Calculated properties

Formula & Space group & Case & Functional & Remark & Result \\
\hline
cubic Ag1 Al1 Ca1 Li1 & F-43m, no. 216 & - & DFT (PBE) & without LO-TO splitting & ω_max(Γ) 306 cm-1 \\
TiGeSi & P2 & at 4 GPa & DFT (PBE) & - & maximum distance from Si to its first-shell neighbors 3.262 angstrom; ΔV/V0 -2.977 % \\
tetragonal Ge1 O4 Sn1 & P-421m, no. 113 & - & SevenNet-l3i5 (machine-learned potential) & - & cell volume per atom 11.2 A^3/atom \\
hexagonal hafnium nitride & P63/mmc, no. 194 & started as NiAs type & DFT-LDA & doubtful: it includes the strain energy of another functional's geometry & ΔE relative to P63/mmc 353.6 meV per atom \\